Calculated properties

formula	space group	case	method	ionization potential [eV]
ordered Hg0.8Zn0.2Te	R3m, rhombohedral	(11-20) slab, 9.1 Å thick	DFT-r2SCAN	5.2